We ran LDA on Ti substituting for Sb (site 1 of 4) in Ge2Sb4SeTe7 (space group Cm) (1 in 12) and found that its net μ<sub>spin</sub> per cell is 0.999 μ_B and its largest local magnetic moment (spin contribution) is 0.878 μ_B.
When substitutional C on the O site (CO) (3-fold site) in SrSnO<sub>3</sub> (space group Imma) (1 out of 18) is calculated with EV93, the net μ<sub>spin</sub> per cell is 1.998 μ_B and the largest local magnetic moment (spin contribution) is 0.794 μ_B.
When substitutional N on the C site (NC) in Mn<sub>2</sub>ZnC (space group P6<sub>3</sub>/mmc) (25% N substitution) is calculated with HSE06, the net μ<sub>spin</sub> per cell is 22.09 μ_B and the largest local magnetic moment (spin contribution) is 3.183 μ_B.
We ran r2SCAN0 on a neutral La vacancy (VLa) in BaLaNO (space group Pmc2<sub>1</sub>) (32-atom supercell) and found that its net μ<sub>spin</sub> per cell is 3 μ_B and its largest local magnetic moment (spin contribution) is 0.736 μ_B.
When Te substituting for I (site 2 of 5) in Y6NiI10 (space group P-1) (5% Te) is calculated with N12, the net μ<sub>spin</sub> per cell is 0.998 μ_B and the largest local magnetic moment (spin contribution) is 0.084 μ_B.
We ran r2SCAN on substitutional Zn on the Ag site (ZnAg) in Rb<sub>5</sub>AgO<sub>2</sub>Te (space group P4/mmm) (1 out of 4) and found that its net μ<sub>spin</sub> per cell is 0.926 μ_B and its largest local magnetic moment (spin contribution) is 0.023 μ_B.
When neutral antisite Ti on the Mn sublattice (TiMn) in TiMn<sub>2</sub>S<sub>6</sub> (space group P-3m1) (36-atom supercell) is calculated with r2SCAN, the net μ<sub>spin</sub> per cell is 21 μ_B and the largest local magnetic moment (spin contribution) is 3.134 μ_B.
When P substituting for O in trigonal silver fulminate (AgNCO) (space group R-3) (1 in 6) is calculated with r2SCAN (remark: doubtful), the net μ<sub>spin</sub> per cell is 0.500 μ_B and the largest local magnetic moment (spin contribution) is 0.076 μ_B.